DFT results

formula  case  method  remark  result
self-trapped holes (a peroxide at charge +2) in amorphous InGaZnO4  on atoms within a few Å of an O site at the top of the valence band, originally bonded to Zn at 1.89 Å, Zn at 1.98 Å, Zn at 2.00 Å, Zn at 2.00 Å, Fermi level at the conduction band minimum, against the perfect film  DFT-HSE06  a learned potential made the glass; not checked against measurements, and a related check on crystals missed; one site in one model  formation energy (charge +2) 3.12 eV
amorphous 5:1:3 indium-gallium-zinc oxide  metal with a share of the trapped electrons at interstitial H (charge -1; with two electrons trapped on metals)  r2SCAN ΔSCF  not checked against measurements; a learned potential made the glass; most sites may ionize in a larger cell; some sites aren't minima in HSE06; most sites include a lasting rearrangement of the glass; most sites are probably less stable than at charge +1  scatter (1σ) of the core-level In 3d binding-energy shift (over 21 sites where that is In) 0.23 eV
amorphous Si40O40N18C10H14 cell representing SiOCN with 11 at.% H  reaction Si-O + NH3 → Si-NH2 + H-O of one molecule with one Si-O bond, breaking one 1.65 Å bond picked so that both TS and product lie low in energy, where the target Si bonds to 2 O and 2 N and the outgoing O has 2 bonds to Si meeting at 134°  PBE0-D3(BJ) on r2SCAN+rVV10 geometries  barely checked against measurements; the glass is a bond-switching model; probably about 0.2 eV too low, to judge by coupled cluster on molecules  transition-state energy (relative to the free gas and the empty glass) 0.33 eV; activation barrier (from the molecule's lowest state beside the bond) 0.98 eV
the reaction Sc(N(CH3)2)2* → Sc(CH3NCH2)(N(CH3)2)* + H* on Al/Sc-terminated Al3Sc(111)  -  rev-vdW-DF2  this method puts whole depositions too far uphill  reaction energy (each species adsorbed separately) -0.03 eV
amorphous WO3 with 4.1 OH per nm² (a model of tungsten's native oxide)  reaction O-H* + MoO2Cl2 → O-MoO2Cl* + HCl at a full inhibitor layer of ethanol (bound by EtOH + OH* → C2H5O* + H2O; 3.4 per nm²), 1.46 nm² cell  rev-vdW-DF2//r2SCAN+rVV10  not checked against measurements; one patch of a glass that a learned potential made  transition-state energy (relative to the separated reactants) 0.46 eV; activation barrier (from the adsorbed state) 1.06 eV; shift of the transition-state energy by the inhibitor (inhibited less uninhibited surface, each at its best site) 0.57 eV; reaction energy (from the separated reactants to the adsorbed products) 0.08 eV; reaction energy (from the separated reactants to the separated products) 0.38 eV
gaseous HSO2⁺  singlet, rearranged, cation of: hydridodioxosulfur  ωB97X-D3(BJ)  -  Hirshfeld charge on the S atom 0.79 e; least positive Hirshfeld charge on one O atom -0.05 e; most positive Hirshfeld charge on one O atom -0.04 e; Hirshfeld charge on the H atom 0.29 e
CH3CH2CO on Co(0001)  -  rev-vdW-DF2  -  shortest bond from adsorbate C to surface Co 1.87 Å; shortest bond from adsorbate O to surface Co 2.00 Å; C-H bond length within the adsorbate 1.10 Å; longest C-C bond length within the adsorbate 1.54 Å; C-O bond length within the adsorbate 1.32 Å
the gas-phase reaction [Mg(tBu)2]2 → 2 Mg(tBu)2  -  a collision-limit estimate on PBE0-D3(BJ)  not checked against measurements  log10 of an upper bound on the high-pressure rate constant in s⁻¹ (200 °C) 6.4; log10 of an upper bound on the high-pressure rate constant in s⁻¹ (300 °C) 8.8; log10 of an upper bound on the high-pressure rate constant in s⁻¹ (400 °C) 10.4
a-Al2O3 (7.2 OH/nm²)  pyridine adsorbed, supercell area of 1.11 nm²  HSE06-D3(BJ)//r2SCAN+rVV10  not checked against measurements; includes a surface proton's move; one patch of a glass that a learned potential made; the slab has a lower form  molecular adsorption energy (negative if bound) -1.47 eV
loss of OH from Si(O)H(OH) to give Si(O)H in the gas phase  -  B2GP-PLYP-D3(BJ)//ωB97X-D3(BJ)  not checked against measurements  bond dissociation energy at 0 K 5.37 eV
gaseous WCl  -  r2SCAN-D4//PBE0-D3(BJ)  -  energy of the broken-symmetry quartet relative to the sextet 69.4 kJ/mol
isolated slab with 6 metal-atom layers built from bulk P21/c HfO2 in the (001) orientation  double-sided NH3 adsorption, 1 per side per 26 Å² cell  r2SCAN+rVV10  not checked against measurements; sensitive to the arrangement of H; the k-mesh can miss a band edge  ionisation energy (face with the higher vacuum level) 6.07 eV; ionisation energy (face with the lower vacuum level) 5.90 eV; electron affinity (face with the higher vacuum level) 1.90 eV; electron affinity (face with the lower vacuum level) 1.72 eV; theoretical band gap (counting any surface states) 4.18 eV